Calculated properties

Si, (Ge(Si)–Si(i)) defect complex, spin state with total moment 1 μB for defect charge +1 and 0 μB for defect charge 0, metastable form of the defect at charge 0 | DD-r2SCAN (remark: one charge is never the lowest (negative U); it has rearranged away from the named sites; such values missed their lab check) | reorganization energy in charge state +1, from the optimized geometry of charge state 0 0.46 eV | reorganization energy in charge state 0, from the optimized geometry of charge state +1 0.22 eV
ferroelectric orthorhombic HfO2, point defect C(O), 4-fold Hf-coordinated O site, mean distance 2.18 Å, total magnetic moment 0 μB for q = +2 and 1 μB for q = +1, metastable configuration for q = +1 | HISS (remark: it has rearranged away from the named sites; such values missed their lab check) | reorganization energy in charge state +2, from the optimized geometry of charge state +1 1.29 eV | Huang–Rhys factor in charge state +2, starting from the geometry of charge state +1 43 | ħΩ (charge +2, +2/+1 configuration coordinate) 25 meV | reorganization energy in charge state +1, from the optimized geometry of charge state +2 1.22 eV | Huang–Rhys factor in charge state +1, starting from the geometry of charge state +2 39 | ħΩ (charge +1, +2/+1 configuration coordinate) 26 meV